First-principles data

When NiGeO3 in R-3 is calculated with DFT-r2SCAN, the atomic volume is 9.6 Å^3/atom.